Calculated properties

A C atom (bonded to 2 H, N and C; C-N 1.52 Å, C-C 1.52 Å; one of 3 alike) of intact adsorbed SiH2(NEt2)2 on clean β-Si3N4(0001) surface (coverage 0.67 per nm²) was studied in r²SCAN on r²SCAN+rVV10 geometries (remark: the surface is metastable, as it has a lower form; partly dissociated, with a bond stretched by over 18%; at best metastable, as a reacted form is lower), where its atoms-in-molecules (AIM) charge on C in the ground state equals 0.25 e, its final-state Bader charge of C, including the core-hole charge equals -0.80 e, its Bader electrons gained by the adsorbate upon core-hole creation (overestimates the charge transfer) equals 0.15 and its initial-state ΔBE(C 1s) range across like atoms (max − min) equals 0.21 eV. A C atom (bonded to H, C and S; one of 2 alike) of intact adsorbed thiophene on pristine (-111) facet of m-HfO2 (coverage 0.76 per nm²) was studied in r²SCAN on r²SCAN+rVV10 geometries, where its atoms-in-molecules (AIM) charge on C in the ground state equals -0.42 e, its final-state Bader charge of C, including the core-hole charge equals -1.29 e, its Bader electrons gained by the adsorbate upon core-hole creation (overestimates the charge transfer) equals 0.17 and its initial-state ΔBE(C 1s) range across like atoms (max − min) equals 0.14 eV. Within r²SCAN, the complex formed by substitutional titanium on the silicon site and a missing carbon atom (TiSi–VC) in 4H-carborundum (4H polytype, charge -2, on the C site with 4 Si at 1.88 to 1.90 Å and the Si site with 4 C at 1.88 to 1.89 Å, atom: C with 3 Si at 1.85 to 1.86 Å and 1 Ti at 2.19 Å, 2.2 Å from the defect) is found to have a QTAIM atomic charge of C in the ground state of -2.58 e and a defect-induced change in the Bader charge on carbon of 0.15 e. A C atom (in C2H5OZn; bonded to 2 H, O and C) of the adsorbed product of the step O-ZnEt* + H2O2 → O-Zn(OEt)* + H2O (earlier: ZnEt2 binds at O-H and loses Et as C2H6) on hydroxylated wurtzite ZnO(0001), with 5.6 bridging OH per nm² (coverage 0.92 per nm²) was studied in r²SCAN on r²SCAN+rVV10 geometries (remark: the slab has an unscreened polarization field; the product may have lower forms), where its atoms-in-molecules (AIM) charge on C in the ground state equals 0.56 e, its final-state Bader charge of C, including the core-hole charge equals -0.57 e and its Bader electrons gained by the adsorbate upon core-hole creation (overestimates the charge transfer) equals 0.19. Within r²SCAN on r²SCAN+rVV10 geometries, a C atom (in C4FeO4; bonded to O and Fe; C-O 1.15 Å, C-Fe 1.75 Å; one of 2 alike) of the adsorbed product of the step Fe(CO)5 → Fe(CO)4* + CO on hydroxylated α-Al2O3 (0001) facet with bridge-bonded OH at a surface concentration of 15.3/nm² (coverage 0.73 per nm²) (remark: the product may have lower forms; less sure, as electrons probably drifted into a level that the hole pulls down) is found to have a final-state Bader charge of C, including the core-hole charge of 0.29 e and a Bader electrons gained by the adsorbate upon core-hole creation (overestimates the charge transfer) of 0.17. Within r²SCAN on r²SCAN+rVV10 geometries, a C atom (bonded to 3 H and C; one of 10 alike) of intact adsorbed bis(N,N'-diisopropylacetamidinato)magnesium on low-cristobalite SiO2 (101) facet terminated by single silanols at 4.9/nm² (coverage 0.61 per nm²) (remark: at best metastable, as a reacted form is lower) is found to have an atoms-in-molecules (AIM) charge on C in the ground state of 0.02 e, a final-state Bader charge of C, including the core-hole charge of -1.10 e, a Bader electrons gained by the adsorbate upon core-hole creation (overestimates the charge transfer) of 0.06 and an initial-state ΔBE(C 1s) range across like atoms (max − min) of 0.77 eV.